First-principles data

When Al substituting for Zn in MnZnTi2O6 in R3 (1 in 4) is calculated with GGA-PBEsol, the net spin moment of the cell is 19 μB and the largest spin moment on one atom is 3.978 μB. We ran DFT-LDA on Hg substituting for Ga (site 1 of 3) in monoclinic GaTe in C2/m (16.7% Hg) (remark: doubtful) and found that its net spin moment of the cell is 0.134 μB and its largest spin moment on one atom is 0.055 μB.